crystal, symmetry, case, functional, site-averaged aluminum 2p3/2 XPS binding energy calculated with a core hole [eV], range of Al 2p3/2 core-level binding energies across sites [eV]
AlIr3Tm2, P6_3/mmc, element: Al, "r²SCAN, with a core hole", 71.76, 0.00
Al2Si2Y, P-3m1, element: Al, "r²SCAN, with a core hole", 73.14, 0.00